DFT results

LaNiSbO (P4/nmm)
functional: r²SCAN
heat of formation: -1.90 eV atom⁻¹

La7Rh3 (P63mc)
functional: r²SCAN
heat of formation: -0.57 eV atom⁻¹

Sr2HfS4 (Pbam)
functional: HSE06
heat of formation: -2.08 eV atom⁻¹

Gd2Ru3Al (R-3m)
functional: r²SCAN
heat of formation: -0.45 eV atom⁻¹

AgBiO2 (P21/m)
functional: r2SCAN+D4
heat of formation: -0.88 eV atom⁻¹

B2 CoGa, without spin polarization
functional: r²SCAN
heat of formation: -0.16 eV atom⁻¹
expt.: CoGa (B2, Pm-3m): formation enthalpy -71 kJ/mol

SrAlSiN3 (Cc)
functional: r²SCAN
heat of formation: -1.47 eV atom⁻¹

Ag2Au3 (P4/m)
functional: r2SCAN+rVV10
heat of formation: -0.07 eV atom⁻¹